Within PET-OMat-S (machine-learned potential), MgSbSeSI (#12) is found to have a bulk elastic modulus of 27 GPa.

NaIF (#139) was studied in PET-MAD-S 1.6 (machine-learned potential), where its atomic volume equals 23.8 Å³ per atom.